Calculated properties

Q: What does r²SCAN give for a (100)-oriented orthorhombic ordered Hf$_{0.5}$Ti$_{0.5}$Si surface [Pmn2$_{1}$] (thickness t = 3.7 Å)?
A: The DOS within ~0.2 eV of E$_{F}$ is 0.575 states/eV per atom.

Task: estimate the GGA-PBE result for a (010)-oriented monoclinic Ni$_{2}$Pt surface [P2$_{1}$/m] (thickness t = 5.3 Å).
Answer: DOS within ~0.2 eV of E$_{F}$ 1.942 states/eV per atom, spin polarization near the Fermi level -80.00 % and largest on-site spin moment 0.911 μB

Task: estimate the GGA-PBE result for a (111)-oriented cubic Rh$_{3}$Hf surface [Pm$\bar{3}$m] (thickness t = 9.1 Å).
Answer: surface energy σ 2.1 J m-2

Q: What does PET-OMAD-S (machine-learned potential) give for tetragonal Al$_{4}$CuTi [I4/mmm]?
A: The B$_{0}$ is 81 GPa.

Task: estimate the GLLB-SC result for W2MoS3Se3 [Cm].
Answer: theoretical electronic band gap 1.3 eV

Q: What does HSE give for a (110)-oriented tetragonal ordered Na$_{0.5}$Li$_{0.5}$Cl surface [P4/mmm] (thickness t = 10.7 Å)?
A: The theoretical minimum vertical band gap is 6.592 eV.

Task: estimate the GGA-PBE result for a sheet of CaHBr [P4/nmm] (2 layers).
Answer: CBM depth below vacuum 2.8 eV

Q: What does r2SCAN+D3(BJ) give for a nanosheet of monoclinic Ga$_{4}$In$_{2}$Se$_{3}$S$_{3}$ [Cm] (layer count 2)?
A: The cleavage energy is 0.3 J m-2.

Q: What does r²SCAN give for a phosphorus substitutional on sulfur (next to 3 Hf) in trigonal ordered Hf$_{0.5}$Zr$_{0.5}$S$_{2}$ [P$\bar{3}$m1] (+1.5% (0001) epitaxial strain, dopant fraction 1/16) (remark: doubtful)?
A: The total magnetic moment per cell is 0.312 μB and the largest on-site spin moment is 0.087 μB.

Task: estimate the GGA-PBEsol result for a (11$\bar{2}$0)-oriented rhombohedral ordered Mg$_{0.5}$Zn$_{0.5}$Te surface [R3m] (thickness t = 6.6 Å).
Answer: surface energy σ 0.4 J m-2

Q: What does GGA-PBEsol give for the (100) surface of B2Te5 [I4/m] (11.5 Å film)?
A: The CBM depth below vacuum is 4.3 eV.

Task: estimate the GGA-PBE result for hexagonal Sr$_{3}$BaH$_{6}$N$_{2}$Se$_{12}$ [P$\bar{6}$].
Answer: cell volume per atom 23 Å3/atom

Q: What does GGA-PBE give for a (010)-oriented orthorhombic NbTaAsP surface [Imm2] (thickness t = 6.9 Å)?
A: The DOS within ~0.2 eV of E$_{F}$ is 0.528 states/eV per atom.

Q: What does DFT-LDA give for a neutral Ta vacancy in TaWMo [I4mm] (27-atom cell)?
A: The DOS within ~0.4 eV of E$_{F}$ is 0.649 states/eV per atom.

Task: estimate the r²SCAN result for a titanium substitutional on zirconium in MgCu2-type V$_{2}$Zr (x_Ti = 25%).
Answer: DOS within ~0.4 eV of E$_{F}$ 1.684 states/eV per atom

Q: What does PET-OMat-S (machine-learned potential) give for tetragonal Hf$_{2}$ZnN$_{3}$I [P4/mmm]?
A: The cell volume per atom is 15 Å3/atom.

Q: What does GGA-PBEsol give for Cl substituting for I in Ba2AgO6I [Fm-3m] (1 in 4) (remark: doubtful: the k-points may have missed a band edge, or a crossing of bands)?
A: The theoretical largest energy gap near the Fermi level is 0.322 eV.

Task: estimate the r²SCAN result for Zr2Al [I4/mcm].
Answer: enthalpy of formation -0.4 eV atom⁻¹

Q: What does SevenNet-0+D3(BJ) (machine-learned potential) give for trigonal Al$_{6}$AsP$_{2}$Sb$_{3}$ [P31m]?
A: The B$_{0}$ is 67 GPa.

Q: What does GGA-PBEsol give for a (11$\bar{2}$0)-oriented hexagonal MoZrN$_{2}$ surface [P$\bar{6}$m2] (thickness t = 5.9 Å)?
A: The DOS within ~0.2 eV of E$_{F}$ is 0.680 states/eV per atom.

Task: estimate the GGA-PBEsol result for orthorhombic MoTaC$_{2}$ [Imm2].
Answer: lattice parameter a 2.944 Å, lattice constant b 5.692 Å, c 5.131 Å, D$_{calc}$ 11.62 g/cc, avg. NN distance r$_{NN}$ 2.186 Å and shortest interatomic distance d$_{min}$ 2.184 Å

Q: What does MACE-MPA-0+D3(BJ) (machine-learned potential) give for trigonal TiZr$_{2}$Pb$_{2}$BaO$_{9}$ [P3m1]?
A: The cell volume per atom is 14 Å3/atom.

Task: estimate the GGA-PBE result for trigonal WZrS$_{3}$Se [P3m1].
Answer: DOS within ~0.4 eV of E$_{F}$ 0.245 states/eV per atom

Q: What does GGA-PBE give for orthorhombic ordered Zr$_{0.75}$Ti$_{1.25}$N [Amm2]?
A: The DOS within ~0.4 eV of E$_{F}$ is 0.531 states/eV per atom.